Computed values

| formula | space group | system | method | remark | result |
|---|---|---|---|---|---|
| intermetallic Ta2Be3Zn | R-3m | (0001) surface plane | r²SCAN+rVV10 | - | surface energy γ 2.79 J/m^2 |
| half-Heusler TiNiSb | - | - | PBEsol | - | formation energy -0.54 eV/atom |
| intermetallic Mg4Ni | I4/m | compare: mixture | LDA | - | DFT-LDA atomic volume 17.76 Å3/atom; formation energy in the local density approximation -0.071 eV/atom |
| Sc2Rh5ZnB2 | P4/mbm | - | r²SCAN with the coupling to phonons | - | electronic heat capacity coefficient calculated with r2SCAN, after any correction for spin-orbit interaction 13.48 mJ/(mol K²) |
| silver bismuth oxide Ag5BiO4 | P2_1/c | - | r2SCAN | - | shear modulus 13 GPa; modulus of elasticity in tension 37 GPa |
| CuHg2AlTe4 | I-42m | temperature: 300, grain: 20, mass of: Hg, mass: 65.4 | Boltzmann equation in r²SCAN, with Hg's mass set to 65.4 | - | r2SCAN Boltzmann-transport lattice thermal conductivity κ_lat at room temperature, averaged over x, y and z, with the mass of one element artificially changed 2.19 W/mK; lattice thermal conductivity along the most conductive direction at room temperature (BTE, r2SCAN, atomic mass of one element changed) 2.41 W/mK; smallest principal component of the lattice thermal conductivity tensor at room temperature from the Boltzmann transport equation with r²SCAN and a modified mass for one element 1.74 W/mK; κ_lat anisotropy ratio (max/min) at room temperature from the r2SCAN phonon BTE with mass substitution on a single element 1.38; κ_lat (avg., isotopically pure, 300 K, r2SCAN-BTE, mass of one element modified) 2.20 W/mK; average phonon linewidth-to-frequency ratio at room temperature from the r2SCAN Boltzmann transport equation with the mass of one element modified 3.23 % |
| intermetallic TiMo4 | R-3m | - | r2SCAN | - | theoretical density 9.19 g/cc; energy relative to competing phases -13 meV per atom; cohesive energy 5.58 eV/atom; electronic density of states at the Fermi level N(EF) 0.46 per eV per atom |
| MgCdGe2As4 | I-4 | - | an optimally tuned hybrid with spin-orbit coupling | - | calculated band gap 1.06 eV |
| tantalum niobium selenide Ta3NbSe2 | P4mm | - | the Boltzmann equation for a metal (on r²SCAN's electron-phonon coupling, with PBEsol's spin-orbit correction) | - | conduction-electron mean free path at room temperature calculated with r2SCAN plus any correction for spin-orbit interaction 2.4 nm; resistivity due to phonon scattering at room temperature, calculated with the r2SCAN functional and any correction for spin-orbit interaction 149.46 uOhm cm; line resistivity at 8 nm linewidth and 300 K (square cross-section, r2SCAN with any spin-orbit coupling correction) 142.4 uOhm cm; τ_Drude (300 K, r2SCAN, SOC-corrected where applicable) 5.3 fs; ratio of the largest to the smallest principal resistivity 3.45; phonon-limited electrical resistivity at room temperature in the lowest-resistivity direction 114.10 uOhm cm |
| Sn2SiSe6 | C2/c | - | r²SCAN's bands fitted to HSE06's (with spin-orbit coupling) | - | bandgap of the input band structure (HSE06 with SOC) 2.02 eV |
| CuAu-I ordered InGaAs2 | - | - | HSEsol | - | static k value 13.8 |
| zirconium tantalum carbide ZrTa3C4 | I4/mmm | - | r2SCAN | - | theoretical density 12.30 g/cc; energy relative to competing phases 17 meV per atom; cohesive energy 8.28 eV/atom; electronic density of states at the Fermi level N(EF) 0.29 per eV per atom |
| SiTe | P-3m1 | temperature: 300 | Boltzmann equation in r²SCAN+rVV10 | - | mean phonon Γ/ω (r2SCAN+vdW, 300 K) 4.3 %; r2SCAN BTE coherent share of κ_lat at room temperature 3.00 % |
| YbTl3 | Pm-3m | - | r2SCAN | - | mean atomic volume 27.1 Å3/atom |
| neodymium zinc telluride Nd4ZnTe3 | Pm-3m | - | r²SCAN+rVV10 | 4f moments left out | net magnetization 0.00 μ_B/atom |
| mercury cadmium zinc telluride Hg2Cd2ZnTe5 | C2 | - | HSE06 | - | calculated band gap 1.00 eV |